| Formula | Space group | Theory | Remark | Result |
|---|---|---|---|---|
| PtNb7 | P4/mmm | r²SCAN | doubtful: the average over energy may be far from the value at the Fermi level itself, and can even change the other way | N(E) within ~0.2 eV of EF 0.707 states/eV per atom |
| AlRu4Ge3 | Im-3m | r²SCAN | - | computed E_gap 0.0 eV |